Calculated properties

With LDA, we obtain for hcp Rh [P63/mmc] a ρ × λ parallel to the c axis of 2.628 10⁻¹⁶ Ω m².

With N12, we obtain for BaMg2N2 [P-3m1] a cell volume per atom of 15.3 Å^3/atom.

With r2SCAN, we obtain for Sn2ZnO2Cl2 [C2/m] a calculated bandgap energy of 2.54 eV.

Calculations on LuGaTe3 [Cmc21] with rVV10 yield a cell volume per atom of 33.9 Å^3/atom.